DFT results

formula & space group & case & theory & remark & result \\
\hline
Ti$_{4}$Co$_{3}$Pd (11-20) & #166 & 4.2-Å-thick slab & DFT (PBEsol) & - & electronic density of states near the Fermi level (within about 0.2 eV) 0.923 states/eV per atom; largest local spin magnetic moment μ$_{spin}$ 0.000 Bohr magnetons \\
HfMoN$_{2}$ (100) & #62 & 13.6-Å-thick slab & r2SCAN meta-GGA & - & electronic density of states near the Fermi level (within about 0.2 eV) 0.305 states/eV per atom \\
Sr2PdAl & R3m & - & DFT (PBEsol) & - & electronic density of states near the Fermi level (within about 0.2 eV) 0.811 states/eV per atom; Fermi velocity averaged over the Fermi surface 3.998 10⁵ m/s \\
TaMoS$_{3}$Te & #10 & sheet, 3 monolayers & MS0 & - & electronic density of states near the Fermi level (within about 0.2 eV) 0.459 states/eV per atom \\
Zr$_{4}$Al & #87 & - & TM & - & electronic density of states near the Fermi level (within about 0.2 eV) 1.260 states/eV per atom \\
Hf$_{2}$Zn$_{2}$Ga (110) & #65 & 4.0-Å-thick slab & HSE06 hybrid DFT & - & electronic density of states near the Fermi level (within about 0.2 eV) 0.372 states/eV per atom \\
Ag$_{4}$Al$_{3}$ & #166 & - & r2SCAN+rVV10 & - & electronic density of states near the Fermi level (within about 0.2 eV) 0.242 states/eV per atom \\
CaScCu$_{2}$Ge$_{2}$ (11-20) & #164 & 8.4-Å-thick slab & vdW-DF3-opt1 & - & electronic density of states near the Fermi level (within about 0.2 eV) 0.481 states/eV per atom \\
PtSn$_{2}$ (100) & #14 & 12.1-Å-thick slab & r2SCAN-L & - & electronic density of states near the Fermi level (within about 0.2 eV) 0.495 states/eV per atom \\
Ti$_{3}$MoCo$_{2}$Si$_{3}$ (010) & #38 & 21.5-Å-thick slab & r2SCAN+rVV10 & - & electronic density of states near the Fermi level (within about 0.2 eV) 0.627 states/eV per atom \\
TiIn$_{3}$ & #139 & - & r2SCAN+SOC & - & electronic density of states near the Fermi level (within about 0.2 eV) 0.488 states/eV per atom; Fermi velocity averaged over the Fermi surface 4.740 10⁵ m/s \\
ScAg3Zn2 & P63/mmc & (10-10) surface, 3.9 Å film & r2SCAN+D3(BJ)-ATM & doubtful & electronic density of states near the Fermi level (within about 0.2 eV) 0.534 states/eV per atom \\
AuAg & Pmma & (100) surface, 11.9 Å film & rev-vdW-DF2 & - & electronic density of states near the Fermi level (within about 0.2 eV) 0.301 states/eV per atom \\
PtAl$_{3}$ (010) & #62 & 11.5-Å-thick slab & DFT (PBEsol) & - & electronic density of states near the Fermi level (within about 0.2 eV) 0.308 states/eV per atom \\
Nb$_{4}$RhPt$_{3}$ (110) & #123 & 3.9-Å-thick slab & DFT (PBEsol) & - & electronic density of states near the Fermi level (within about 0.2 eV) 1.120 states/eV per atom \\
Sc$_{3}$RuPd$_{2}$ (110) & #123 & 9.1-Å-thick slab & r2SCAN meta-GGA & - & electronic density of states near the Fermi level (within about 0.2 eV) 0.623 states/eV per atom \\